Task: estimate the DFT-HSE06 result for ScGaNb2O8 (P2).
Answer: calculated band gap 4.60 eV

Q: What does DFT-HSE06 give for KZn4As2P (R-3m)?
A: The calculated band gap is 0.54 eV.

Task: estimate the DFT-HSE06 result for rhombohedral CaGa₂As₂ (R3̄m, no. 166).
Answer: calculated band gap 0.41 eV

Q: What does HSE06+D3 give for monoclinic Ga₁₆W₂O₂₄Se₃S (Cm, no. 8)?
A: The calculated band gap is 2.15 eV.

Task: estimate the DFT-HSE06 result for GeTe2O8 (Cc).
Answer: calculated band gap 3.46 eV

Task: estimate the DFT-HSE06 result for orthorhombic NH₄LiSeO₄ (Pna2₁, no. 33).
Answer: calculated band gap 6.14 eV

Q: What does DFT-r2SCAN give for monoclinic ordered Sn₀.₅Ge₀.₅O₂ (P2₁/c, no. 14)?
A: The calculated band gap is 1.92 eV.

Q: What does optB86b-vdW give for Mo2SiS6 (P-3m1)?
A: The calculated band gap is 0.54 eV.